Compound & System & Functional & Remark & Result \\
\hline
an isolated pair of neutral V and Y atoms & lowest electronic state found, relative to the separate atoms & scalar-relativistic ωB97M-V & not checked against measurements & E_int at R = 2 Å 0.141 eV; E_int at R = 2.2 Å -0.311 eV \\
an isolated pair of neutral Se and Sr atoms & lowest electronic state found, relative to the separate atoms & scalar-relativistic Hartree-Fock & not checked against measurements & E_int at R = 0.3 Å 8268.5 eV; E_int at R = 0.35 Å 5602.9 eV; E_int at R = 0.4 Å 3881.0 eV; E_int at R = 0.45 Å 2780.4 eV; E_int at R = 0.5 Å 2066.1 eV; E_int at R = 0.6 Å 1132.5 eV \\
Co + Br system (two neutral atoms in free space) & lowest electronic state found, relative to the separate atoms & scalar-relativistic r²SCAN & not checked against measurements & E_int at R = 0.6 Å 844.1 eV; E_int at R = 0.7 Å 490.9 eV; E_int at R = 0.8 Å 289.3 eV \\
Sn + Ba system (two neutral atoms in free space) & lowest electronic state found, relative to the separate atoms & scalar-relativistic MP2 & not checked against measurements & E_int at R = 1 Å 318.2 eV; E_int at R = 1.1 Å 209.5 eV; E_int at R = 1.2 Å 141.9 eV; E_int at R = 1.3 Å 98.11 eV; E_int at R = 1.4 Å 68.60 eV; E_int at R = 1.5 Å 48.08 eV \\
an isolated pair of neutral K and Co atoms & lowest electronic state found, relative to the separate atoms & scalar-relativistic Hartree-Fock & not checked against measurements & E_int at R = 0.2 Å 9689.8 eV; E_int at R = 0.25 Å 6032.2 eV; E_int at R = 0.3 Å 3894.2 eV; E_int at R = 0.35 Å 2606.3 eV; E_int at R = 0.4 Å 1818.0 eV; E_int at R = 0.45 Å 1319.5 eV \\
Ti + Hg system (two neutral atoms in free space) & lowest electronic state found, relative to the separate atoms & scalar-relativistic Hartree-Fock & not checked against measurements & E_int at R = 0.3 Å 9878.0 eV; E_int at R = 0.35 Å 6618.2 eV; E_int at R = 0.4 Å 4537.5 eV; E_int at R = 0.45 Å 3199.4 eV; E_int at R = 0.5 Å 2324.3 eV; E_int at R = 0.6 Å 1301.7 eV \\
Li + Y system (two neutral atoms in free space) & lowest electronic state found, relative to the separate atoms & scalar-relativistic ωB97M-V & not checked against measurements & E_int at R = 1.4 Å 6.916 eV; E_int at R = 1.5 Å 4.848 eV; E_int at R = 1.6 Å 3.470 eV; E_int at R = 1.8 Å 1.850 eV; E_int at R = 2 Å 0.948 eV; E_int at R = 2.2 Å 0.397 eV \\
Ca + Bi system (two neutral atoms in free space) & lowest electronic state found, relative to the separate atoms & scalar-relativistic ωB97M-V & not checked against measurements & E_int at R = 0.7 Å 769.0 eV; E_int at R = 0.8 Å 473.6 eV; E_int at R = 0.9 Å 305.6 eV; E_int at R = 1 Å 203.9 eV \\